Computed values

## Mo at the grain boundary of a Σ3 (112)[1-10] symmetric tilt bicrystal of fcc Ir, substituting for Ir, 1.38 solute atoms per nm²
r²SCAN results
remark: the solute's site lies off the boundary plane
d<sub>min</sub>(Mo-Ir): 2.65 angstrom
Mo solute Bader net charge: 1.21 e
GB expansion along the plane normal, referenced to the clean GB: 0.00 angstrom